We ran PET-MAD-S 1.6 (machine-learned potential) on tetragonal PdSr2H4 (I4/mmm) and found that its elastic constant C44 is 12.96 GPa, its Poisson's ratio (Hill average) is 0.263, its longitudinal speed of sound in a polycrystal is 3.809 km/s, its transverse speed of sound in a polycrystal is 2.161 km/s and its elastic Debye temperature is 291.2 K.

When RbKNaSb (P-3m1) is calculated with PET-MAD-S 1.6+D3(BJ) (machine-learned potential), the elastic constant C44 is 9.07 GPa, the Poisson's ratio (Hill average) is 0.203, the longitudinal speed of sound in a polycrystal is 3.107 km/s, the transverse speed of sound in a polycrystal is 1.896 km/s and the elastic Debye temperature is 184.7 K.

When tetragonal Al3Cu8CoTi4 (P4/mmm) is calculated with PET-OMat-S (machine-learned potential), the elastic constant C44 is 93.06 GPa, the Poisson's ratio (Hill average) is 0.365, the longitudinal speed of sound in a polycrystal is 5.254 km/s, the transverse speed of sound in a polycrystal is 2.423 km/s and the elastic Debye temperature is 340.5 K.

We ran PET-OMat-S (machine-learned potential) on TaS (P63/mmc) and found that its elastic constant C44 is 155.3 GPa, its Poisson's ratio (Hill average) is 0.270, its longitudinal speed of sound in a polycrystal is 5.444 km/s, its transverse speed of sound in a polycrystal is 3.058 km/s and its elastic Debye temperature is 407.5 K.

We ran MACE-MPA-0 (machine-learned potential) on tetragonal Ga2IrSc5 (I4/mmm) and found that its elastic constant C44 is 30.51 GPa, its Poisson's ratio (Hill average) is 0.361, its longitudinal speed of sound in a polycrystal is 4.545 km/s, its transverse speed of sound in a polycrystal is 2.119 km/s and its elastic Debye temperature is 264.8 K.

We ran HSE06 on cubic Pd3Si (Pm-3m) (using the Ni3Si cell parameters) and found that its elastic constant C44 is 319.8 GPa, its Poisson's ratio (Hill average) is 0.366, its longitudinal speed of sound in a polycrystal is 8.770 km/s, its transverse speed of sound in a polycrystal is 4.031 km/s and its elastic Debye temperature is 620.1 K.

We ran PET-MAD-S 1.6 (machine-learned potential) on tetragonal PtCaBa (P4/nmm) and found that its elastic constant C44 is 15.24 GPa, its Poisson's ratio (Hill average) is 0.331, its longitudinal speed of sound in a polycrystal is 2.950 km/s, its transverse speed of sound in a polycrystal is 1.482 km/s and its elastic Debye temperature is 157.6 K.

We ran HSE06 on tetragonal PdLaAs (I4_1md) and found that its elastic constant C44 is 30.59 GPa, its Poisson's ratio (Hill average) is 0.332, its longitudinal speed of sound in a polycrystal is 4.388 km/s, its transverse speed of sound in a polycrystal is 2.202 km/s and its elastic Debye temperature is 260.0 K.

We ran PET-OMat-S (machine-learned potential) on trigonal Sn2V3TiGe2 (P3m1) and found that its elastic constant C44 is 107.7 GPa, its Poisson's ratio (Hill average) is 0.317, its longitudinal speed of sound in a polycrystal is 5.003 km/s, its transverse speed of sound in a polycrystal is 2.588 km/s and its elastic Debye temperature is 328.8 K.

We ran PET-OMat-S (machine-learned potential) on tetragonal MnNi3La2Si4 (P-4m2) and found that its elastic constant C44 is 84.11 GPa, its Poisson's ratio (Hill average) is 0.251, its longitudinal speed of sound in a polycrystal is 5.288 km/s, its transverse speed of sound in a polycrystal is 3.051 km/s and its elastic Debye temperature is 396.5 K.

When tetragonal MnMg7O8 (P4/mmm) is calculated with SevenNet-l3i5 (machine-learned potential), the elastic constant C44 is 98.80 GPa, the Poisson's ratio (Hill average) is 0.210, the longitudinal speed of sound in a polycrystal is 7.830 km/s, the transverse speed of sound in a polycrystal is 4.742 km/s and the elastic Debye temperature is 726.6 K.

When rhombohedral PbBaCl (R-3m) is calculated with SevenNet-0+D3(BJ) (machine-learned potential), the elastic constant C44 is 10.74 GPa and the Poisson's ratio (Hill average) is 0.373.

We ran PET-OMat-S (machine-learned potential) on tetragonal Cu2NiRh3 (P4mm) and found that its elastic constant C44 is 122.4 GPa, its Poisson's ratio (Hill average) is 0.303, its longitudinal speed of sound in a polycrystal is 5.390 km/s, its transverse speed of sound in a polycrystal is 2.865 km/s and its elastic Debye temperature is 406.6 K.

We ran SevenNet-0 (machine-learned potential) on rhombohedral Zn3CdS2Te2 (R3m) and found that its elastic constant C44 is 6.02 GPa, its Poisson's ratio (Hill average) is 0.406, its longitudinal speed of sound in a polycrystal is 3.369 km/s, its transverse speed of sound in a polycrystal is 1.343 km/s and its elastic Debye temperature is 152.8 K.

We ran MACE-MPA-0 (machine-learned potential) on tetragonal Ag3Pt4Cr (I4/mmm) and found that its elastic constant C44 is 66.59 GPa, its Poisson's ratio (Hill average) is 0.331, its longitudinal speed of sound in a polycrystal is 3.884 km/s, its transverse speed of sound in a polycrystal is 1.952 km/s and its elastic Debye temperature is 258.1 K.

When tetragonal SiS2 (P4_2/nmc) is calculated with MACE-MPA-0+D3(BJ) (machine-learned potential), the elastic constant C44 is 11.74 GPa and the Poisson's ratio (Hill average) is 0.266.